First-principles data

monoclinic Sr2Te3Se3 (Cm, #8)
functional: AM05
electron effective mass m*: 0.58 m0

monoclinic SnSTe (P21/m, #11)
functional: r2SCAN+rVV10
lattice parameter along the a axis: 6.279 Å
length of lattice vector b: 4.014 Å
cell parameter along the c axis: 6.927 Å
ρ_calc: 5.458 g/cc
average nearest-neighbor distance: 2.716 Å
average distance d_avg from S to the 3 nearest atoms: 2.606 Å

orthorhombic MgSnPAs (I212121, #24), Ge substitutional on As, 1/8 substitution
functional: DFT-r2SCAN
lattice parameter along the a axis: 5.989 Å
length of lattice vector b: 6.008 Å
cell parameter along the c axis: 11.74 Å
mean dopant–neighbour distance over the 4 closest atoms: 2.664 Å
relative change in mean atomic volume: 0.422 %

2H delafossite AgAlO2
functional: DFT-HSE06
computed widest band gap in the vicinity of the Fermi level: 2.929 eV
computed E_LUMO − E_HOMO: 2.929 eV
experiment: AgAlO2 (orthorhombic β, Pna21): band gap = 2.95 eV